Simulation summary

| Compound | Symmetry | Method | Result |
|---|---|---|---|
| Ru4Cu3O12 | Im-3, cubic | r2SCAN+U | largest local moment 1.22 μB; volume magnetization μ0M 0.41 T; absolute spin polarisation at the Fermi level 100 % |
| NiMn4SiB2 | I4/mcm, tetragonal | r2SCAN meta-GGA | largest local moment 2.63 μB; volume magnetization μ0M 1.55 T; absolute spin polarisation at the Fermi level 20 %; FM stabilisation energy against the most favourable competing order 9 meV per magnetic atom |